[SevenNet-0 (machine-learned potential)] Pb2OBr2 (No. 65) (remark: without LO-TO splitting): highest zone-center phonon frequency = 316 cm-1
[r2SCAN] rock-salt LuSe (Fm-3m) (remark: without LO-TO splitting): highest zone-center phonon frequency = 187 cm-1